Sc2Rh4Cu2B [I4/mmm, #139] | SevenNet-0 (machine-learned potential) | frequency of the lowest Γ-point optical mode (negative values denote imaginary frequencies) 55.72 1/cm
Ba2BN2I [R-3m] | r2SCAN (remark: without LO-TO splitting) | highest optical phonon frequency at Γ 1728 1/cm
Cs2HfBr5I [I4mm, #107], -2% uniaxial deformation along [110] | r²SCANh | computed minimum direct band gap 3.777 eV
NiGa2Al6 [P-62m, #189] | HSE06 | bulk modulus K 87 GPa